r2SCAN predicts that the (10-10) surface of WNiP (P-62m) (ending in half a plane of WNiP over Ni) has an outward displacement of the outermost P atoms relative to the slab centre of -0.03 Å, an outward displacement of the outermost W atoms relative to the slab centre of -0.53 Å and an outward displacement of the outermost Ni atoms relative to the slab centre of -0.18 Å.

r²SCAN+U predicts that a (0001)-oriented rhombohedral GeNiO$_{3}$ surface (R-3) (Ni termination above 3 O) has an outward displacement of the outermost Ni atoms relative to the slab centre of -0.43 Å.

r2SCAN gives a (10-2)-oriented gamma0-Li$_{2}$O$_{4}$SiZn surface (Li termination above O) an outward displacement of the outermost Li atoms relative to the slab centre of -0.49 Å.

r2SCAN predicts that a (110)-oriented orthorhombic Ag$_{2}$GeS$_{3}$ surface (Cmc2$_{1}$) (GeS$_{2}$ termination above Ag) has an outward displacement of the outermost Ge atoms relative to the slab centre of -0.49 Å.

r2SCAN predicts that the (110) surface of Na6(PO4)2·H2O (C2/c) (ending in half a plane of O over half a plane of O and H) has an outward displacement of the outermost O atoms relative to the slab centre of -0.34 Å.

r2SCAN predicts that a (110)-oriented cubic BaZn$_{13}$ surface (Fm-3c) (Zn termination above 2 Zn) has an outward displacement of the outermost Zn atoms relative to the slab centre of -0.14 Å.

r2SCAN predicts that the (100) surface of MnB4 (Pnnm) (ending in half a plane of Mn over B) has an outward displacement of the outermost Mn atoms relative to the slab centre of 0.02 Å.

r²SCAN+rVV10 gives the (10-10) surface of Ba3BiN (P63/mmc) (ending in Bi over Ba) an outward displacement of the outermost Bi atoms relative to the slab centre of -0.30 Å.

r2SCAN predicts that the (001) surface of Li4NbO4 (I4/m) (ending in Li4NbO4 over Li4NbO4) has an outward displacement of the outermost Nb atoms relative to the slab centre of -0.04 Å, an outward displacement of the outermost O atoms relative to the slab centre of 0.07 Å and an outward displacement of the outermost Li atoms relative to the slab centre of 0.00 Å.

r2SCAN gives a (100)-oriented triclinic Cu$_{5}$O$_{12}$P$_{2}$ surface (P-1) (O (out of 3 O) termination above O, a half-occupied layer of P, 2 O (out of 3 O) and O) an outward displacement of the outermost O atoms relative to the slab centre of 0.46 Å.

r2SCAN predicts that a (100)-oriented cubic Laves phase Zn$_{2}$Zr surface (a half-occupied layer of Zr termination above 2 Zn) has an outward displacement of the outermost Zr atoms relative to the slab centre of -0.25 Å.

r2SCAN gives a (001)-oriented orthorhombic O$_{3}$RhSr$_{2}$ surface (Immm) (O termination above Sr) an outward displacement of the outermost O atoms relative to the slab centre of 0.00 Å.

r2SCAN gives the (100) surface of tetragonal Tm2Ni2Sn (No. 127) (outermost layer Tm, subsurface Ni) an outward displacement of the outermost Tm atoms relative to the slab centre of -0.13 Å.

r²SCAN+rVV10 predicts that a (021)-oriented orthorhombic In$_{2}$Te surface (Cmcm) (In termination above In and Te) has an outward displacement of the outermost In atoms relative to the slab centre of 0.04 Å.

r²SCAN+rVV10 predicts that the (010) surface of PbS (Cmcm) (ending in Pb over S) has an outward displacement of the outermost Pb atoms relative to the slab centre of 0.00 Å.

r2SCAN gives a (112)-oriented orthorhombic C$_{4}$RhSc$_{3}$ surface (Immm) (C termination above Sc) an outward displacement of the outermost C atoms relative to the slab centre of -0.35 Å.

r2SCAN gives a (01-12)-oriented rhombohedral InP$_{3}$ surface (R-3m) (In termination above P) an outward displacement of the outermost In atoms relative to the slab centre of -0.55 Å.

r2SCAN gives a (110)-oriented cubic Ge$_{3}$La$_{4}$ surface (I-43d) (a half-occupied layer of La termination above LaGe) an outward displacement of the outermost La atoms relative to the slab centre of -0.24 Å.

r2SCAN gives a (110)-oriented cubic CInMn$_{3}$ surface (Pm-3m) (a half-occupied layer of Mn termination above MnInC) an outward displacement of the outermost Mn atoms relative to the slab centre of -0.13 Å.

r²SCAN+rVV10 gives a (100)-oriented orthorhombic CsP$_{7}$ surface (Pbcm) (P termination above 2 P) an outward displacement of the outermost P atoms relative to the slab centre of 0.02 Å.

r²SCAN+rVV10 predicts that the (012) surface of HgGeS (Pmmn) (ending in S over Hg) has an outward displacement of the outermost S atoms relative to the slab centre of 0.25 Å.

r²SCAN+rVV10 predicts that a (001)-oriented orthorhombic perovskite CaCsI$_{3}$ surface (2 I termination above I) has an outward displacement of the outermost I atoms relative to the slab centre of 0.05 Å.

r2SCAN predicts that a (110)-oriented cubic CRh$_{3}$Sm surface (Pm-3m) (a half-occupied layer of Rh termination above SmRhC) has an outward displacement of the outermost Rh atoms relative to the slab centre of -0.23 Å.

r2SCAN predicts that a (100)-oriented A15 SbV$_{3}$ surface (a half-occupied layer of V termination above V$_{2}$Sb) has an outward displacement of the outermost V atoms relative to the slab centre of -0.28 Å.